Ba3CaW2O6F8 (P1); DFT-LDA (remark: doubtful: it includes the strain energy of another functional's geometry); energy relative to the composition-weighted average of Ba2WO3F4 and Ca2WO3F4 in their Cc forms -2.799 meV per atom